Calculated properties

* FrAsH in C2/m: DFT (PBEsol) volume per atom 29 Å^3/atom
* Li2Ba2SbBi in P-6m2: DFT (PBEsol) volume per atom 31 Å^3/atom